Simulation summary

According to LAK on r²SCAN geometries, an In atom (bonded to 5 O; 3.26 Å from the defect) at interstitial H (charge -1; as a hydroxyl; nearest metals Zn at 2.4 Å, Zn at 2.5 Å, Zn at 2.6 Å, In at 3.3 Å and Ga at 3.4 Å) in low-density a-InGaZnO4 model with ρ = 5.53 g·cm⁻³ (remark: such values missed their lab check, which had only other elements; a learned potential made the glass; it may ionize in a larger cell; metals trap two of the electrons, and in HSE06 such forms are almost never as stable as charge +1; includes a lasting rearrangement of the glass) has a nuclear quadrupole interaction constant C_Q(¹¹⁵In) of -262 MHz.